{"formula": "gas-phase protonolysis TS for IrH(PF3)4 + HCl → IrCl(PF3)4 + H2", "case": "on the S = 0 spin surface", "xc": "ωB97X-D3(BJ)", "r(Ir–H) for the bond being broken [Å]": 1.72, "MBO of the breaking Ir–H bond": 0.45, "r(H–Cl) for the bond being broken [Å]": 1.74, "MBO of the breaking H–Cl bond": 0.32, "forming Ir–Cl bond length [Å]": 2.56, "MBO of the forming Ir–Cl bond": 0.43}